Calculated properties

With DFT (PBE), we obtain for Hg2Zn2SeSTe2 (space group Pm) an E_mix (ref. HgZnSTe and HgZnSeTe, both R3m) of 0.462 meV per atom.